Simulation summary

amorphous InGaZnO4, O atom (neighbours Ga at 1.81 Å (which has 3 O), Zn at 1.99 Å (4 O), In at 2.16 Å (6 O); 1.86 Å from the defect) at an O vacancy (charge +1; the missing O was bonded to 2 Ga and 1 Zn; nearest metals Ga at 1.7 Å, Ga at 1.8 Å, Zn at 2.0 Å, In at 3.7 Å and Zn at 3.8 Å) / LAK on r2SCAN geometries (remark: not checked against measurements; a learned potential made the glass; this form is never the stable one in HSE06) / one-third of the trace of the ¹⁷O hyperfine tensor: -108 MHz / ¹⁷O HFC tensor principal value of least magnitude: -91.0 MHz / intermediate-magnitude principal component of the oxygen-17 hyperfine interaction: -93.0 MHz / largest-magnitude principal component of the oxygen-17 hyperfine interaction: -139 MHz
a-GaZnO (Ga:Zn = 1:1), O atom (neighbours Ga at 1.83 Å (which has 4 O), Zn at 2.00 Å (4 O), Zn at 2.04 Å (4 O), Ga at 2.21 Å (4 O); 3.37 Å from the defect) at an O vacancy (charge +1; the missing O was bonded to 2 Ga and 1 Zn; nearest metals Ga at 1.8 Å, Zn at 2.0 Å, Ga at 2.7 Å, Ga at 3.5 Å and Ga at 3.6 Å) / HSE06 on r2SCAN geometries (remark: not checked against measurements; a learned potential made the glass; this form is never the stable one in HSE06) / one-third of the trace of the ¹⁷O hyperfine tensor: -39.9 MHz / ¹⁷O HFC tensor principal value of least magnitude: -32.3 MHz / intermediate-magnitude principal component of the oxygen-17 hyperfine interaction: -32.4 MHz / largest-magnitude principal component of the oxygen-17 hyperfine interaction: -55.2 MHz
amorphous In-Ga oxide (In:Ga = 1:2), O atom (neighbours Ga at 1.83 Å (which has 4 O), In at 2.09 Å (5 O), In at 2.23 Å (6 O); 2.51 Å from the defect) at an O vacancy holding two H (charge +1; as H2; the missing O was bonded to 4 Ga; nearest metals Ga at 1.9 Å, Ga at 2.2 Å, Ga at 2.3 Å, Ga at 2.3 Å and Ga at 3.3 Å) / LAK on r2SCAN geometries (remark: not checked against measurements; a learned potential made the glass; this form is never the stable one in HSE06) / one-third of the trace of the ¹⁷O hyperfine tensor: -61.2 MHz / ¹⁷O HFC tensor principal value of least magnitude: -52.3 MHz / intermediate-magnitude principal component of the oxygen-17 hyperfine interaction: -52.8 MHz / largest-magnitude principal component of the oxygen-17 hyperfine interaction: -78.5 MHz
a-InGaO (In:Ga = 1:1), O atom (neighbours Ga at 1.83 Å (which has 3 O), In at 2.15 Å (5 O), In at 2.20 Å (6 O); 2.89 Å from the defect) at an O vacancy (charge +1; the missing O was bonded to 3 Ga; nearest metals Ga at 1.9 Å, Ga at 2.2 Å, Ga at 2.2 Å, Ga at 3.3 Å and In at 3.3 Å) / r2SCAN meta-GGA (remark: not checked against measurements; a learned potential made the glass; it may ionize in a larger cell; this form is never the stable one in HSE06) / one-third of the trace of the ¹⁷O hyperfine tensor: -52.9 MHz / ¹⁷O HFC tensor principal value of least magnitude: -45.0 MHz / intermediate-magnitude principal component of the oxygen-17 hyperfine interaction: -45.5 MHz / largest-magnitude principal component of the oxygen-17 hyperfine interaction: -68.3 MHz